At the r²SCAN level, a Zr_Hf center in rhombohedral Hf2NiAl3 (R-3m, no. 166) (1 out of 8) shows a lattice parameter a of 5.218 Å, a c-axis length of 12.29 Å, a mean dopant–neighbour distance over the 16 closest atoms of 3.063 Å and a per-atom volume change ΔV/V0 of 0.435 %.

At the r²SCAN+SOC level, a neutral Vac_Y center in tetragonal CaYPd6 (P4/mmm, no. 123) (32-atom supercell, elemental reference states) (remark: doubtful: it includes the strain energy of another functional's geometry) shows a defect formation energy of 5.26 eV.

At the GAM level, a (10-11) slab of hexagonal YbHg2 (P6/mmm, no. 191) (slab thickness = 10.6 Å) (remark: doubtful: it includes the strain energy of another functional's geometry) shows a surface energy per unit area of 0.35 J m-2.

At the HSE level, a neutral H_i center in rhombohedral TiTa3O6 (R-3, no. 148) (40 atoms per supercell) (remark: doubtful: the k-mesh, or the interpolation on it, may be too coarse) shows a total magnetic moment per cell of 0.500 μB and a maximum spin magnetic moment on a single atom of 0.215 μB.

At the GGA-PBEsol level, the (001) surface of layered perovskite Sr2RuO4 (I4/mmm) (12.7 Å film) shows a WF of 2.51 eV.

At the r²SCAN level, a (10-10) slab of trigonal ordered Na0.5Li0.5NbSe2 (P-3m1, no. 164) (slab thickness = 6.1 Å) shows an ionisation energy of 4.56 eV.

At the HSE level, a neutral In_i center in monoclinic In6P4AsSb (C2, no. 5) (36-atom supercell, elemental reference states) (remark: doubtful: it includes the strain energy of another functional's geometry) shows a defect formation energy of 3.21 eV.

According to HSE, tetragonal MgLa2Cu2 (P4/mbm, no. 127) (remark: doubtful: it includes the strain energy of another functional's geometry) has a formation energy per atom of -0.21 eV atom⁻¹.

According to GGA-PBEsol, tetragonal SmRh2B2C (I4/mmm, no. 139) has a N(E) within ~0.2 eV of EF of 1.576 states/eV per atom, a spin polarization P close to the Fermi level of 75.34 % and a maximum spin magnetic moment on a single atom of 5.222 μB.

At the mBEEF level, a neutral vanadium-on-Ta antisite in hexagonal TaVSi (P-62m, no. 189) (27-atom supercell, elemental reference states) (remark: doubtful: it includes the strain energy of another functional's geometry) shows a defect formation energy of 0.37 eV.

At the r²SCAN+rVV10 level, an In_Ge center (site 7 of 9) in triclinic ordered Sn0.25Ge0.5625Si0.1875 (P1, no. 1) (1 out of 18) (remark: doubtful) shows a ΔE_sub of 0.52 eV.

At the SevenNet-0 (machine-learned potential) level, orthorhombic Nb5Co6Pt (Immm, no. 71) (remark: doubtful: it relaxed to a cell whose proportions differ from the given one's by over 8%) shows a maximum phonon frequency at Γ (simulation cell) of 184.2 cm-1.

At the HSE level, a (001) slab of tetragonal Cs4RuO4 (I4/m, no. 87) (slab thickness = 8.8 Å) (remark: not the ground state) shows a computed electronic band gap of 1.88 eV.

At the r²SCAN+SOC level, orthorhombic Fr4RbBr5 (Immm, no. 71) (remark: doubtful: it includes the strain energy of another functional's geometry) shows a formation energy per atom of -2.04 eV atom⁻¹.

According to HSE, Sb substituting for P in SrGeP2O8 (C2/c) (1 in 8) has a lattice parameter a of 16.52 Å, a unit-cell edge length b of 5.141 Å, a c-axis length of 7.992 Å, a mean dopant–neighbour distance over the 4 closest atoms of 1.848 Å and a per-atom volume change ΔV/V0 of 2.379 %.

At the GGA-PBEsol level, monoclinic Sc6Se2S3 (C2/m, no. 12) shows a N(E) within ~0.4 eV of EF of 0.512 states/eV per atom, an arithmetic mean of the Voigt and Reuss shear moduli of 43.40 GPa, a VRH-averaged elastic modulus E of 111.8 GPa, a Poisson's ratio (Voigt–Reuss–Hill average) of 0.288, an isotropic aggregate VP of 5.942 km s⁻¹ and an isotropic aggregate VS of 3.243 km s⁻¹.

According to WC, a neutral H_i center in trigonal Sr3P2 (P-3m1, no. 164) (P-rich environment, 30 atoms per supercell) (remark: doubtful: it includes the strain energy of another functional's geometry) has a defect formation energy of 0.62 eV.

At the GGA-PBEsol level, a (100) slab of tetragonal YMnPdSi2 (I-4m2, no. 119) (slab thickness = 8.0 Å) (remark: doubtful) shows a surface energy per unit area of 1.97 J m-2.

At the vdW-DF2 level, orthorhombic TiCoNiCu (Pmmm, no. 47) shows a N(E) within ~0.4 eV of EF of 0.444 states/eV per atom.

At the DFT-LDA level, a (11-20) slab of rhombohedral Pt2CuZn (R-3m, no. 166) (slab thickness = 8.3 Å) shows a N(E) within ~0.2 eV of EF of 0.554 states/eV per atom.

At the r²SCAN level, a (100) slab of orthorhombic Zr2Al3 (Fdd2, no. 43) (slab thickness = 11.9 Å) shows a computed electronic band gap of 0.00 eV.

According to HISS+SOC, a (010) slab of monoclinic Ag2SiTe3 (Cc, no. 9) (slab thickness = 13.3 Å) has a computed electronic band gap of 1.39 eV.

At the HSE level, a (110) slab of tetragonal Ti2WNi (P4/mmm, no. 123) (slab thickness = 6.6 Å) shows a WF of 4.45 eV.

At the GGA-PBEsol level, a neutral Sr vacancy (site 4 of 4) in Sr3Mg2 (P4/mmm) (40-atom cell) shows a N(E) within ~0.4 eV of EF of 1.014 states/eV per atom.

According to r²SCAN, S substituting for O (next to 1 Al) in Ca3Al2O6 (I4/mmm) (1 in 30) has a lattice parameter a of 3.667 Å, a c-axis length of 19.21 Å, a mean nearest-neighbor distance dNN of the dopant site of 2.197 Å and a per-atom volume change ΔV/V0 of 2.363 %.

According to MS1, trigonal NiAuAgIn2 (P3m1, no. 156) has a computed electronic band gap of 0.00 eV.

According to GGA-PBEsol, a neutral Zr_Ta center in cubic ZrTa2 (Fd-3m, no. 227) (24 atoms per supercell) has a N(E) within ~0.4 eV of EF of 1.685 states/eV per atom.

According to HSE, a (11-20) slab of trigonal Ga3N2P (P3m1, no. 156) (slab thickness = 8.5 Å) has an ionisation energy of 5.29 eV.

According to r²SCAN, the (100) surface of LaRu2GeSi (I4mm) (6.3 Å film) has a computed electronic band gap of 0.00 eV.

According to GGA-PBEsol, tetragonal AuCuIn4 (P4/mmm, no. 123) (remark: without LO-TO splitting) has a maximum zone-center phonon frequency (no LO-TO splitting) of 165 cm-1.

At the PBEsol+SOC level, Fe7Co2 (P-3m1) shows a magnetic moment of 2.29 μB/atom.

At the r²SCAN level, a (110) slab of tetragonal Ru3ZnSi2 (P4/mmm, no. 123) (slab thickness = 8.2 Å) shows a WF of 4.74 eV.